Calculated properties

formula	symmetry	system	theory	result
Cs3SbS4·H2O(0 1 0)	P2_1/c	top layer a half layer of S, then Cs, Cs, H, Cs, HO, 3 S, Sb, Sb, 3 S, HO, Cs, H, Cs, Cs and 2 S, from the bulk band edges	r²SCAN+rVV10	ionization energy 5.3 eV
Mg2SnSiN4	I-42m	neutral vacant Mg site (VMg), under magnesium-rich conditions	r²SCAN	unrelaxed formation energy 6.89 eV; change of net moment 2 μB